Within r2SCAN+rVV10, the reaction [C5H7O2]* + HfCp2Me2 → Me* + [C5H7O2]Hf(C5H5)2Me* (HfCp2Me2 = bis(cyclopentadienyl)dimethylhafnium) at a full inhibitor layer of acetylacetone (enol) (bound by Hacac → C5H7O2* + ½ H2; 2.5 per nm²) on bare Ru(0001) (1.57 nm² cell) (remark: other bonds change too) is found to have a q_B(reacting Ru, TS) from Bader charge analysis of 0.11 e, a q_B(reacting O, TS) from Bader charge analysis of -1.21 e, a q_B(reacting Hf, TS) from Bader charge analysis of 2.18 e and a q_B(reacting C, TS) from Bader charge analysis of -0.43 e.